| Crystal | Symmetry | Theory | Remark | net magnetic moment μ [μB per atom] |
|---|---|---|---|---|
| MoMn₃AlAs₄ | P3m1, trigonal | r²SCAN+rVV10 | the magnetic order is undecided | 1.25 |